DFT results

formula  symmetry  theory  remark  ratio of bulk to shear moduli (K/G)  v_l [km s⁻¹]  shear-wave speed c_s [km s⁻¹]  average sound speed v_avg [km s⁻¹]  T_D [K]  minimal lattice thermal conductivity (k_min) [W/m·K]
Ni₉Zr₂Hf  P4/mmm, no. 123  DFT (r2SCAN)  metallic, and in good metals electrons carry most of the heat  2.39  5.54  2.87  3.21  409  1.1
Sc6ZrSe8  Fm-3m  DFT (r2SCAN)  metallic, and in good metals electrons carry most of the heat  1.70  5.23  3.00  3.34  358  0.81